We ran optB86b-vdW on the (0001) facet of TaWTe<sub>2</sub>S<sub>2</sub> [R-3m] and found that its surface energy is 0.22 J/m².